Relaxed structures from a DFT study of these cases:
- a Si dangling bond (backed by three N) with As in place of the Si near the interface of Si3N4 on the polar faces of Al0.25Ga0.75N
- a Si dangling bond (backed by three N) near the interface of Si3N4 on the polar faces of Al0.25Ga0.75N

They can include metastable forms and reference structures, such as a clean host or a free molecule. Learned potentials proposed many of the starting structures, and made any amorphous part.

A periodic cell (Al20AsGa55H20N146Si49, charge -1, net moment 1 μB), relaxed in HSE06:
291
Lattice="11.4786 0 0 -0.4415 11.4701 0 -0.3003 -0.2072 23.7841" pbc="T T T"
H 7.3 10.347 0.036
N 10.217 1.205 0.52
N 0.057 6.645 0.554
N 9.234 4.393 0.651
N 7.01 1.989 0.845
N 3.883 2.735 0.822
N 6.038 5.089 0.838
N 10.569 9.695 0.845
N 4.314 11.094 0.776
N 0.853 3.546 0.902
N 8.316 7.384 0.915
N 5.244 8.075 0.95
N 2.128 8.919 0.866
N 1.651 0.436 0.979
N 3.106 5.835 1.032
N 7.477 10.434 1.024
Ga 8.758 2.521 1.235
Ga 10.146 7.862 1.337
Al 9.255 10.983 1.339
Ga 6.542 0.29 1.437
Ga 3.385 0.924 1.429
Al 0.429 1.705 1.38
Ga 5.724 3.248 1.358
Ga 10.988 4.873 1.398
Ga 7.837 5.56 1.359
Ga 1.787 7.073 1.4
Al 0.845 10.209 1.435
Ga 2.645 4.105 1.502
Al 4.766 6.308 1.516
Ga 3.902 9.359 1.514
Ga 6.998 8.64 1.551
N 0.367 1.773 3.295
N 8.805 2.53 3.262
N 10.979 4.859 3.318
N 7.841 5.557 3.331
N 10.107 7.855 3.302
N 0.863 10.094 3.345
N 9.232 10.95 3.255
N 6.531 0.214 3.389
N 3.502 0.976 3.387
N 5.674 3.337 3.36
N 2.6 4.069 3.446
N 4.824 6.363 3.429
N 1.732 7.135 3.399
N 3.897 9.345 3.441
N 6.953 8.627 3.463
Ga 1.697 0.465 3.918
Ga 10.102 1.26 3.947
Ga 7.005 2.033 3.912
Ga 9.207 4.305 3.938
Al 3.045 5.851 3.938
Ga 10.548 9.659 3.938
Ga 3.93 2.77 3.998
Ga 0.818 3.539 3.971
Al 6.103 5.072 3.956
Ga -0.034 6.621 3.999
Ga 8.331 7.341 3.963
Al 5.219 8.106 4.032
Al 2.139 8.874 4.011
Ga 7.457 10.447 3.977
Ga 4.347 11.164 4.043
N 1.694 0.476 5.898
N 10.097 1.241 5.903
N 6.989 1.971 5.901
N 3.898 2.764 5.944
N 0.774 3.559 5.931
N 9.251 4.315 5.9
N 6.111 5.059 5.856
N 2.993 5.861 5.868
N 8.332 7.372 5.91
N 5.19 8.152 5.911
N 2.16 8.87 5.913
N 10.533 9.665 5.891
N 7.422 10.469 5.932
N -0.037 6.573 5.953
N 4.365 11.146 5.996
Al 6.546 0.23 6.53
Ga 8.759 2.514 6.506
Ga 5.673 3.274 6.526
Ga 2.569 4.066 6.522
Al 10.978 4.815 6.523
Ga 7.872 5.571 6.492
Ga 4.775 6.334 6.508
Al 1.715 7.111 6.496
Ga 10.105 7.886 6.533
Ga 6.977 8.657 6.505
Al 3.889 9.383 6.53
Ga 9.208 10.931 6.546
Ga 3.451 0.98 6.567
Ga 0.383 1.752 6.557
Ga 0.826 10.163 6.552
N 6.528 0.229 8.438
N 10.979 4.804 8.422
N 7.817 5.566 8.432
N 1.711 7.113 8.387
N 3.908 9.343 8.42
N 3.412 1.014 8.529
N 0.406 1.713 8.531
N 8.748 2.515 8.453
N 5.623 3.297 8.489
N 2.6 4.021 8.486
N 4.816 6.329 8.474
N 10.091 7.925 8.477
N 6.936 8.639 8.452
N 0.832 10.205 8.526
N 9.201 10.927 8.5
Ga 9.185 4.322 9.026
Al 6.095 5.046 9.046
Ga -0.054 6.618 9.024
Ga 8.3 7.371 9.016
Al 5.21 8.103 9.025
Ga 10.075 1.249 9.107
Ga 6.971 2.013 9.088
Al 3.888 2.772 9.097
Ga 0.831 3.529 9.128
Ga 3.008 5.831 9.084
Ga 2.139 8.873 9.114
Ga 7.416 10.42 9.084
Ga 4.3 11.148 9.061
Al 1.706 0.467 9.168
Ga 10.546 9.706 9.194
N 6.106 5.011 10.938
N -0.045 6.656 10.948
N 8.32 7.391 10.925
N 5.188 8.1 10.913
N 3.885 2.778 10.996
N 9.173 4.323 10.951
N 2.938 5.859 11.03
N 7.413 10.419 11.048
N 4.246 11.059 10.999
N 1.669 0.465 11.09
N 10.049 1.306 11.052
N 7.021 1.991 11.06
N 0.796 3.509 11.126
N 2.152 8.823 11.083
N 10.535 9.766 11.214
Ga 10.944 4.88 11.521
Ga 4.759 6.285 11.544
Ga 6.447 0.177 11.586
Al 0.334 1.719 11.64
Al 8.767 2.589 11.576
Ga 5.65 3.24 11.626
Ga 7.836 5.63 11.577
Ga 10.07 7.912 11.61
Ga 6.959 8.604 11.565
Al 3.903 9.278 11.6
Ga 3.459 0.98 11.696
Al 1.639 7.086 11.676
Ga 2.582 4.072 11.768
Ga 9.11 11.038 11.757
Ga 0.915 10.134 11.875
H 0.217 1.497 13.217
H 3.699 1.132 13.28
N 6.072 0.02 13.413
N 8.921 2.952 13.386
N 10.758 5.216 13.443
N 4.977 6.117 13.436
N 6.937 8.278 13.448
N 8.037 5.77 13.491
N 1.335 7.177 13.543
N 9.939 7.824 13.502
N 4.007 8.704 13.547
N 2.92 4.298 13.637
N 5.541 3.144 13.72
N 8.994 0.011 13.807
N 1.507 9.856 13.826
H 6.509 3.395 13.946
H -0.052 4.551 13.861
Si 9.12 4.577 13.925
H 4.215 9.632 13.948
Si 8.346 7.411 14.015
Si 5.44 7.626 14.036
Si -0.268 6.852 14.121
Si 4.517 4.667 14.195
H 0.43 2.645 14.262
Si 2.324 8.37 14.309
Si 5.565 1.344 14.442
H 9.289 10.991 14.367
Si 6.925 11.187 14.483
Si 8.804 1.73 14.565
N 0.526 3.396 14.955
N 7.228 1.385 15.138
Si 2.144 3.914 15.1
Si 0.835 10.613 15.136
N 1.474 0.813 15.413
N 9.191 4.335 15.59
N 10.608 10.676 15.556
N 4.609 0.452 15.732
N 3.326 2.741 15.666
N 5.622 7.655 15.745
N 8.404 7.826 15.724
N 10.056 1.857 15.784
N 6.547 10.157 15.764
N 4.662 4.849 15.917
N -0.453 6.779 15.873
Si 10.606 3.472 15.979
N 2.731 8.076 15.984
Si 2.992 1.189 16.145
Si -0.143 0.825 16.164
H 9.006 5.099 16.224
N 1.913 5.269 16.221
Si 6.977 8.569 16.302
Si 4.296 7.938 16.727
Si 5.223 10.846 16.749
Si 4.499 3.353 16.79
Si 9.726 7.547 16.787
N 1.202 10.027 16.773
H 6.39 2.059 16.868
Si 3.404 5.402 17.043
Si 0.475 5.777 16.992
Si -0.45 10.209 17.174
N 4.178 9.582 17.344
N -0.376 4.172 17.432
Si 2.45 9.174 17.448
N 5.627 2.33 17.489
N 2.59 1.364 17.799
H 6.735 5.961 17.779
N 10.217 8.916 17.797
N -0.234 0.349 17.888
N 3.949 6.739 17.925
N 6.769 0.081 18.002
N 3.469 4.004 18.008
N 9.315 6.393 17.983
N 7.031 8.745 18.012
H 2.043 0.628 18.214
H 8.945 2.079 18.3
N 0.528 6.789 18.412
Si 7.84 5.856 18.745
Si 7.305 10.339 18.736
Si 2.769 2.726 18.83
Si 10.128 3.931 18.846
Si 5.756 1.24 18.936
N 8.434 4.298 19.049
N 9.497 2.182 19.161
Si 10.518 6.502 19.226
N 2.072 8.868 19.186
Si 10.343 0.632 19.372
N 8.935 10.65 19.39
Si 10.074 9.282 19.508
Si 6.483 8.077 19.593
Si 4.168 6.3 19.664
N 4.927 -0.169 19.784
Si 1.517 7.309 19.781
N 4.07 2.258 19.857
N 1.426 3.048 19.887
N 10.973 4.964 19.92
N 5.198 5.047 20.042
N 6.494 2.343 20.052
N 2.454 5.91 20.086
N 4.85 7.943 20.101
Si 7.951 3.139 20.222
N 7.487 6.817 20.151
N 9.885 7.762 20.188
N 6.639 9.718 20.19
N 2.174 0.353 20.381
N -0.034 9.914 20.416
Si 1.728 10.085 20.443
Si 5.156 3.455 20.53
Si 1.177 4.689 20.488
Si 3.828 0.748 20.645
Si 4.762 9.699 20.658
Si 1.169 1.623 20.944
N 11.018 0.936 21.017
H -0.398 10.696 20.968
Si 8.69 7.327 21.345
N 0.67 7.404 21.42
H 0.103 8.247 21.39
N 3.119 9.859 21.564
N 7.964 3.578 21.789
Si 7.275 10.065 21.78
N 8.43 0.254 22.059
N 4.604 3.582 22.2
N 0.849 4.864 22.21
N 9.586 5.994 22.221
N 8.209 8.711 22.196
N 4.139 0.934 22.316
N 5.536 10.121 22.263
H 7.636 0.818 22.381
Si 9.877 1.264 22.444
N 1.779 2.294 22.422
N 10.411 2.974 22.485
Si -0.144 6.246 22.512
Si 9.178 4.267 22.637
As 5.351 5.218 22.68
Si 4.062 10.813 22.804
Si 3.521 2.415 22.878
Si 0.548 3.366 22.962
H 1.903 8.699 23.63
H 10.213 9.47 23.607
H 7.97 7.381 23.694
H 4.954 7.899 23.713

A periodic cell (Al20AsGa55H20N146Si49, charge -2), relaxed in HSE06:
291
Lattice="11.4786 0 0 -0.4415 11.4701 0 -0.3003 -0.2072 23.7841" pbc="T T T"
H 7.323 10.436 0.042
N 10.155 1.281 0.537
N 0.039 6.655 0.528
N 9.239 4.364 0.636
N 3.918 2.749 0.828
N 10.558 9.729 0.843
N 4.3 11.099 0.784
N 7.004 1.993 0.881
N 6.079 5.088 0.906
N 8.323 7.387 0.92
N 5.246 8.097 0.948
N 2.115 8.934 0.868
N 1.639 0.463 0.987
N 0.94 3.582 0.966
N 7.473 10.453 1.038
N 3.105 5.854 1.091
Al 0.399 1.739 1.346
Ga 8.758 2.503 1.262
Ga 7.862 5.552 1.348
Ga 10.14 7.889 1.326
Al 9.245 11.043 1.32
Ga 6.528 0.299 1.448
Ga 3.38 0.951 1.419
Ga 5.744 3.266 1.378
Ga 11.001 4.862 1.383
Ga 1.776 7.083 1.392
Al 0.836 10.234 1.432
Al 4.794 6.314 1.458
Ga 7.001 8.652 1.534
Ga 3.899 9.36 1.513
Ga 2.705 4.114 1.551
N 0.361 1.791 3.29
N 8.798 2.545 3.296
N 10.98 4.871 3.313
N 7.861 5.57 3.344
N 10.11 7.874 3.298
N 0.86 10.111 3.345
N 9.231 10.969 3.257
N 6.525 0.222 3.405
N 3.5 0.99 3.389
N 5.677 3.345 3.389
N 4.837 6.381 3.421
N 1.723 7.152 3.401
N 3.892 9.354 3.445
N 2.62 4.078 3.488
N 6.957 8.642 3.458
Ga 1.691 0.487 3.901
Ga 10.103 1.275 3.946
Ga 7.004 2.042 3.92
Ga 9.211 4.319 3.945
Al 6.11 5.092 3.94
Al 3.06 5.875 3.912
Ga 10.544 9.677 3.928
Ga 3.941 2.775 4.015
Ga 0.823 3.552 3.961
Ga -0.037 6.633 3.992
Ga 8.334 7.354 3.953
Al 5.223 8.115 4.02
Al 2.134 8.888 4.006
Ga 7.459 10.458 3.97
Ga 4.34 11.173 4.041
N 1.692 0.488 5.896
N 10.098 1.25 5.912
N 6.988 1.978 5.916
N 0.773 3.571 5.932
N 9.253 4.326 5.913
N 6.113 5.071 5.856
N 2.995 5.879 5.864
N 8.333 7.385 5.911
N 5.192 8.165 5.909
N 2.157 8.882 5.914
N 10.531 9.675 5.891
N 7.421 10.479 5.935
N 3.9 2.77 5.962
N -0.04 6.583 5.953
N 4.361 11.155 6.002
Al 6.544 0.237 6.528
Ga 8.759 2.523 6.505
Ga 5.676 3.287 6.524
Ga 2.569 4.082 6.509
Al 10.979 4.825 6.523
Ga 7.873 5.583 6.486
Ga 4.776 6.346 6.497
Al 1.714 7.121 6.488
Ga 10.104 7.897 6.528
Ga 6.977 8.667 6.499
Al 3.888 9.391 6.524
Ga 0.824 10.176 6.544
Ga 9.207 10.941 6.542
Ga 3.447 0.987 6.566
Ga 0.384 1.765 6.552
N 6.524 0.234 8.441
N 10.977 4.811 8.426
N 7.815 5.574 8.434
N 1.707 7.12 8.385
N 3.905 9.349 8.419
N 3.408 1.02 8.534
N 0.404 1.721 8.534
N 8.746 2.521 8.458
N 5.622 3.305 8.493
N 2.597 4.03 8.483
N 4.814 6.336 8.473
N 10.088 7.932 8.478
N 6.933 8.645 8.452
N 0.828 10.213 8.526
N 9.198 10.933 8.502
Ga 9.182 4.329 9.023
Al 6.092 5.053 9.041
Ga -0.057 6.625 9.023
Ga 8.298 7.377 9.014
Al 5.207 8.109 9.02
Ga 10.074 1.255 9.103
Ga 6.967 2.018 9.084
Al 3.885 2.78 9.09
Ga 0.83 3.537 9.123
Ga 3.005 5.838 9.077
Ga 2.135 8.879 9.108
Ga 7.412 10.425 9.082
Ga 4.296 11.153 9.058
Al 1.702 0.474 9.165
Ga 10.543 9.711 9.191
N 6.102 5.016 10.937
N -0.053 6.659 10.949
N 8.316 7.393 10.926
N 5.184 8.104 10.911
N 3.879 2.783 10.993
N 9.168 4.325 10.951
N 2.932 5.864 11.028
N 7.407 10.421 11.049
N 4.24 11.062 10.999
N 1.663 0.468 11.089
N 10.044 1.308 11.052
N 7.015 1.994 11.06
N 0.791 3.513 11.125
N 2.146 8.825 11.081
N 10.53 9.767 11.217
Ga 10.938 4.882 11.52
Ga 4.753 6.289 11.54
Ga 6.442 0.179 11.586
Al 0.329 1.723 11.637
Al 8.761 2.591 11.573
Ga 5.644 3.244 11.622
Ga 7.832 5.631 11.577
Ga 10.064 7.914 11.615
Ga 6.955 8.606 11.566
Al 3.897 9.281 11.597
Ga 3.454 0.985 11.692
Al 1.631 7.089 11.676
Ga 2.576 4.077 11.766
Ga 9.104 11.04 11.755
Ga 0.911 10.136 11.872
H 0.214 1.505 13.215
H 3.693 1.141 13.276
N 6.063 0.019 13.413
N 8.915 2.948 13.384
N 10.749 5.21 13.446
N 4.968 6.117 13.432
N 6.931 8.274 13.45
N 8.029 5.762 13.494
N 1.321 7.175 13.544
N 9.928 7.819 13.508
N 3.999 8.703 13.542
N 2.907 4.3 13.637
N 5.531 3.144 13.717
N 8.984 0.008 13.806
N 1.503 9.854 13.817
H 6.498 3.395 13.945
H -0.06 4.547 13.863
Si 9.113 4.57 13.928
H 4.205 9.63 13.946
Si 8.335 7.402 14.023
Si 5.43 7.625 14.035
Si -0.279 6.846 14.129
Si 4.506 4.668 14.192
H 0.423 2.641 14.268
Si 2.315 8.368 14.306
Si 5.554 1.342 14.443
H 9.281 10.988 14.364
Si 6.915 11.185 14.486
Si 8.796 1.724 14.562
N 0.518 3.392 14.962
N 7.22 1.385 15.136
Si 2.136 3.914 15.105
Si 0.825 10.601 15.13
N 1.466 0.801 15.411
N 10.595 10.661 15.537
N 9.181 4.322 15.595
N 4.6 0.451 15.732
N 3.316 2.735 15.66
N 5.608 7.658 15.74
N 8.386 7.802 15.737
N 10.049 1.847 15.781
N 6.54 10.158 15.768
N 4.65 4.848 15.911
N 11.004 6.758 15.88
Si 10.599 3.462 15.986
N 2.718 8.072 15.977
Si 2.981 1.186 16.148
Si -0.152 0.806 16.155
H 8.995 5.087 16.229
N 1.904 5.266 16.226
Si 6.963 8.566 16.306
Si 4.281 7.938 16.724
Si 4.492 3.351 16.784
Si 9.701 7.509 16.811
N 1.179 10.003 16.758
Si 5.213 10.847 16.759
H 6.383 2.05 16.873
Si 3.399 5.401 17.049
Si 0.468 5.773 17
Si -0.474 10.182 17.159
N 4.158 9.583 17.335
N -0.387 4.159 17.442
Si 2.434 9.173 17.45
N 5.62 2.332 17.485
N 2.581 1.361 17.802
H 6.771 5.816 17.769
N 10.194 8.892 17.799
N -0.24 0.326 17.864
N 3.941 6.743 17.919
N 6.738 0.082 18.016
N 3.461 3.995 17.998
N 9.305 6.341 18.011
N 7.008 8.742 18.011
H 8.97 2.063 18.146
H 2.034 0.629 18.224
N 0.518 6.795 18.409
Si 7.277 10.338 18.748
Si 2.787 2.72 18.841
Si 7.824 5.795 18.795
Si 10.155 3.938 18.88
Si 5.705 1.252 18.956
N 9.448 2.14 19.052
Si 10.52 6.494 19.249
N 2.037 8.892 19.185
Si 10.338 0.619 19.34
N 8.483 4.297 19.253
N 8.916 10.644 19.363
Si 10.038 9.274 19.515
Si 6.46 8.074 19.59
Si 4.175 6.3 19.673
N 4.113 2.234 19.836
Si 1.514 7.323 19.777
N 4.456 11.284 19.792
N 1.469 3.073 19.902
N -0.447 4.96 19.932
N 6.511 2.346 20.046
N 5.213 5.035 19.968
N 2.468 5.936 20.07
N 7.452 6.808 20.138
N 4.826 7.944 20.086
Si 8.062 2.911 20.177
N 9.852 7.749 20.197
N 6.625 9.698 20.198
N 2.142 0.379 20.406
N -0.08 9.944 20.419
Si 5.177 3.473 20.542
Si 1.236 4.707 20.509
Si 1.692 10.111 20.454
Si 3.811 0.74 20.666
Si 4.732 9.682 20.668
N 10.956 1.054 20.949
Si 1.141 1.671 20.97
H -0.455 10.716 20.979
Si 8.65 7.268 21.347
N 0.642 7.41 21.395
H 0.068 8.247 21.367
N 3.079 9.861 21.568
N 8.48 2.852 21.799
Si 7.253 10.007 21.804
N 8.398 0.146 22.063
N 4.67 3.58 22.191
N 0.963 4.925 22.229
N 9.571 5.89 22.161
N 8.165 8.63 22.211
H 7.573 0.709 22.284
N 4.158 0.925 22.324
Si 9.687 1.516 22.306
N 5.498 10.067 22.269
N 1.855 2.319 22.426
Si -0.139 6.225 22.492
N 10.635 3.051 22.599
Si 9.273 4.159 22.643
As 5.625 5.223 22.665
Si 4.049 10.801 22.813
Si 3.596 2.442 22.873
Si 0.713 3.432 23.026
H 1.896 8.717 23.632
H 10.214 9.513 23.605
H 7.964 7.381 23.696
H 4.956 7.879 23.709

A periodic cell (Al20AsGa55H20N146Si49, charge +2), relaxed in HSE06:
291
Lattice="11.4786 0 0 -0.4415 11.4701 0 -0.3003 -0.2072 23.7841" pbc="T T T"
H 7.244 10.329 0.023
N 10.196 1.187 0.461
N 0.057 6.602 0.507
N 9.137 4.396 0.612
N 6.961 1.993 0.771
N 3.778 2.668 0.85
N 0.756 3.531 0.84
N 5.865 5.11 0.786
N 3.259 5.74 0.776
N 2.141 8.883 0.824
N 10.554 9.66 0.813
N 4.297 11.079 0.78
N 8.279 7.379 0.876
N 1.633 0.389 0.955
N 5.23 8.055 0.994
N 7.458 10.433 1.003
Ga 8.717 2.5 1.228
Ga 5.656 3.218 1.348
Ga 7.741 5.57 1.298
Ga 1.801 7.04 1.297
Ga 10.12 7.84 1.319
Al 9.247 10.96 1.315
Ga 6.53 0.293 1.441
Al 0.4 1.657 1.355
Ga 10.909 4.855 1.379
Al 0.825 10.165 1.423
Ga 3.347 0.854 1.489
Ga 2.567 4.042 1.484
Ga 3.895 9.358 1.532
Ga 6.999 8.649 1.57
Al 4.791 6.348 1.703
N 8.779 2.51 3.228
N 9.224 10.93 3.226
N 0.358 1.749 3.264
N 5.644 3.322 3.329
N 10.944 4.838 3.284
N 7.782 5.542 3.274
N 1.769 7.071 3.284
N 10.098 7.826 3.271
N 0.857 10.053 3.323
N 6.518 0.206 3.376
N 3.479 0.951 3.408
N 2.571 4.085 3.393
N 3.892 9.33 3.442
N 4.778 6.346 3.51
N 6.942 8.613 3.467
Ga 1.672 0.43 3.936
Ga 10.088 1.241 3.934
Ga 6.985 2.018 3.926
Ga 9.168 4.292 3.916
Ga 10.536 9.635 3.929
Ga 3.903 2.755 3.997
Ga 0.782 3.515 3.961
Al 6.089 5.036 3.99
Al 3.01 5.821 4.025
Ga -0.034 6.595 3.961
Ga 8.319 7.316 3.957
Al 2.137 8.839 3.992
Ga 7.453 10.44 3.982
Al 5.215 8.117 4.078
Ga 4.341 11.152 4.065
N 1.688 0.453 5.896
N 10.092 1.228 5.882
N 6.98 1.959 5.894
N 3.887 2.754 5.929
N 0.772 3.54 5.906
N 9.243 4.303 5.869
N 6.106 5.037 5.864
N 2.983 5.838 5.899
N -0.024 6.557 5.91
N 8.332 7.349 5.893
N 5.192 8.137 5.933
N 2.16 8.835 5.89
N 10.53 9.646 5.873
N 7.421 10.456 5.925
N 4.364 11.13 6.001
Al 6.547 0.214 6.543
Ga 8.758 2.501 6.505
Ga 5.665 3.254 6.545
Ga 2.557 4.037 6.55
Al 10.976 4.8 6.507
Ga 7.874 5.554 6.503
Ga 4.778 6.319 6.536
Al 1.709 7.095 6.52
Ga 10.109 7.866 6.52
Ga 6.987 8.644 6.518
Al 3.886 9.367 6.546
Ga 0.825 10.137 6.55
Ga 9.211 10.917 6.544
Ga 3.446 0.964 6.575
Ga 0.377 1.733 6.557
N 6.539 0.217 8.442
N 8.759 2.503 8.446
N 10.992 4.79 8.404
N 7.829 5.553 8.433
N 1.724 7.096 8.396
N 3.919 9.331 8.428
N 3.424 1.002 8.531
N 0.417 1.702 8.523
N 5.631 3.282 8.497
N 2.61 4.004 8.496
N 4.829 6.314 8.486
N 10.107 7.906 8.461
N 6.952 8.626 8.455
N 0.847 10.189 8.518
N 9.214 10.915 8.492
Ga 9.202 4.309 9.025
Ga -0.043 6.601 9.027
Ga 8.319 7.358 9.018
Al 5.227 8.091 9.034
Ga 10.089 1.237 9.106
Ga 6.986 1.998 9.094
Al 3.899 2.755 9.115
Ga 0.84 3.515 9.134
Al 6.111 5.032 9.057
Ga 3.023 5.814 9.099
Ga 2.152 8.86 9.12
Ga 7.43 10.411 9.089
Ga 4.313 11.137 9.076
Al 1.717 0.454 9.168
Ga 10.56 9.691 9.184
N 9.203 4.315 10.949
N -0.012 6.643 10.949
N 8.351 7.384 10.926
N 5.22 8.086 10.923
N 10.076 1.298 11.05
N 3.91 2.765 11.014
N 6.136 5.002 10.95
N 2.974 5.841 11.045
N 4.273 11.05 11.018
N 1.692 0.454 11.092
N 7.046 1.981 11.066
N 0.827 3.499 11.132
N 2.183 8.809 11.083
N 7.435 10.415 11.052
N 10.563 9.755 11.203
Ga 10.975 4.867 11.519
Ga 6.472 0.17 11.6
Al 0.359 1.711 11.648
Al 8.795 2.582 11.573
Ga 5.679 3.23 11.621
Ga 7.87 5.622 11.578
Ga 4.792 6.274 11.558
Ga 10.106 7.902 11.599
Ga 6.992 8.6 11.563
Al 3.933 9.266 11.599
Ga 3.479 0.966 11.716
Al 1.677 7.073 11.671
Ga 9.14 11.028 11.742
Ga 2.614 4.059 11.783
Ga 0.946 10.121 11.857
H 0.245 1.516 13.231
H 3.708 1.123 13.3
N 6.115 0.042 13.445
N 8.954 2.952 13.38
N 10.809 5.205 13.447
N 8.088 5.777 13.494
N 5.027 6.11 13.46
N 1.41 7.153 13.549
N 10.005 7.819 13.495
N 6.991 8.291 13.456
N 4.068 8.691 13.559
N 5.599 3.148 13.749
N 2.98 4.277 13.671
N 9.036 0.014 13.81
N 1.589 9.836 13.819
H 6.572 3.411 13.943
H -0.001 4.541 13.861
Si 9.165 4.574 13.919
H 4.274 9.628 13.94
Si 8.408 7.418 13.999
Si 5.502 7.623 14.036
Si -0.2 6.843 14.101
Si 4.58 4.659 14.213
H 0.481 2.667 14.289
Si 2.394 8.351 14.308
H 9.337 10.99 14.354
Si 5.662 1.382 14.463
Si 6.981 11.203 14.498
Si 8.867 1.733 14.56
N 0.583 3.4 15.003
Si 2.196 3.917 15.128
Si 0.921 10.615 15.11
N 7.296 1.402 15.176
N 1.556 0.819 15.394
N 10.698 10.667 15.531
N 9.225 4.329 15.588
N 3.382 2.765 15.746
N 8.484 7.871 15.71
N 4.706 0.532 15.81
N 10.124 1.851 15.761
N 5.701 7.668 15.752
N 6.611 10.195 15.806
N -0.352 6.8 15.859
Si 10.638 3.471 16.002
N 4.736 4.844 15.96
N 2.819 8.049 16.014
Si -0.077 0.823 16.129
Si 3.046 1.193 16.153
H 9.082 5.131 16.184
N 1.974 5.243 16.29
Si 7.051 8.597 16.285
Si 9.843 7.609 16.721
Si 4.388 7.952 16.74
Si 4.565 3.36 16.842
N 1.304 10.043 16.756
Si 5.293 10.876 16.78
H 6.494 2.104 17.027
Si 0.5 5.753 17.003
Si 3.475 5.415 17.06
Si -0.346 10.219 17.149
Si 2.517 9.167 17.444
N 4.249 9.596 17.377
N 11.079 4.217 17.454
N 5.707 2.358 17.637
H 6.802 6.15 17.609
N 2.643 1.356 17.812
N 10.329 8.927 17.783
N -0.132 0.332 17.86
N 9.432 6.457 17.909
N 4.075 6.724 17.957
N 7.078 8.768 18.01
N 6.835 0.125 18.065
N 3.567 4.024 18.096
H 2.039 0.642 18.192
H 8.781 2.12 18.369
Si 7.938 6.037 18.537
N 0.606 6.729 18.453
Si 7.365 10.353 18.742
Si 2.736 2.728 18.815
Si 10.009 3.896 18.843
N 9.612 2.209 18.949
Si 5.848 1.234 19.033
N 8.286 4.432 18.996
Si 10.341 0.688 19.248
Si 10.563 6.502 19.218
N 2.117 8.844 19.188
N 8.974 10.665 19.342
Si 10.115 9.294 19.476
Si 6.504 8.112 19.563
Si 4.239 6.324 19.671
Si 1.588 7.272 19.786
N 4.988 -0.085 19.851
N 1.388 3.027 19.86
N 10.894 4.944 19.919
N 3.939 2.284 19.961
N 5.386 4.96 20.106
N 2.557 5.874 20.136
N 7.5 6.818 20.056
N 4.896 7.928 20.142
N 6.348 2.604 20.228
Si 7.099 4.181 20.195
N 9.893 7.768 20.157
N 6.637 9.737 20.18
N 2.148 0.324 20.35
N -0.021 9.88 20.443
Si 1.719 10.059 20.421
Si 1.107 4.651 20.454
Si 3.774 0.721 20.672
Si 4.787 9.714 20.68
Si 4.842 3.46 20.762
Si 1.093 1.569 20.885
N 10.962 0.922 20.951
H -0.389 10.689 20.954
Si 8.691 7.345 21.297
N 0.685 7.346 21.399
H 0.14 8.208 21.361
N 3.135 9.89 21.53
N 7.535 4.128 21.812
Si 7.263 10.064 21.776
N 8.373 0.25 22.03
N 0.783 4.8 22.174
N 9.538 6.005 22.197
N 8.178 8.695 22.164
N 4.07 0.948 22.341
N 4.074 3.69 22.283
N 5.528 10.136 22.273
Si 9.822 1.218 22.373
N 1.558 2.185 22.424
N 10.162 2.986 22.385
H 7.6 0.759 22.473
Si -0.177 6.212 22.475
Si 9.016 4.331 22.617
Si 4.049 10.818 22.822
Si 3.245 2.299 22.942
Si 0.35 3.321 22.9
As 4.336 5.321 23.079
H 1.924 8.719 23.589
H 10.214 9.443 23.575
H 7.932 7.41 23.661
H 4.952 7.858 23.758
